DFT results

crystal & system & method & remark & result \\
\hline
rutile TiO2 with 2 Nd for Ti and 1 O vacancy in 16 formula units & lowest arrangement found, stress-free, space group P1 & r2SCAN+rVV10 & not checked against measurements; the rutile cell is partly reconstructed; the rutile cell can't hold a distortion that may lower it & effective coordination number of Nd 6.3; largest displacement of Nd from its ideal site 0.47 Å; largest displacement of O from its ideal site 0.68 Å \\
antipolar orthorhombic (Pbca) ZrO2 with Nd on 12.5% of the cation sites and compensating vacancies on 3.12% of the O sites & stress-free, one quasi-random Zr28Nd4O62 cell & r2SCAN+rVV10 & - & effective coordination number of Nd 7.1; mean bond length of Nd 2.383 Å; effective coordination number of Zr 6.5; mean bond length of Zr 2.143 Å; effective coordination number of O 3.3; mean bond length of O 2.158 Å \\
O-deficient, Nd-doped monoclinic HfO2 (P21/c), 6.25% of cation sites holding Nd and 1.56% of O sites empty for charge neutrality & epitaxially strained to the (001) plane of the polar phase at -2% biaxial strain, in its own lowest-energy orientation, single Hf30Nd2O63 SQS & r2SCAN+rVV10 & - & effective coordination number of Nd 6.1; mean bond length of Nd 2.302 Å; effective coordination number of Hf 6.6; mean bond length of Hf 2.108 Å; effective coordination number of O 3.3; mean bond length of O 2.113 Å \\
O-deficient, Nd-doped monoclinic ZrO2 (P21/c), 6.25% of cation sites holding Nd and 1.56% of O sites empty for charge neutrality & epitaxially strained to the (001) plane of the polar phase at +2% biaxial strain, in its own lowest-energy orientation, single Zr30Nd2O63 SQS & r2SCAN+rVV10 & - & effective coordination number of Nd 6.2; mean bond length of Nd 2.316 Å; effective coordination number of Zr 6.6; mean bond length of Zr 2.139 Å; effective coordination number of O 3.4; mean bond length of O 2.147 Å \\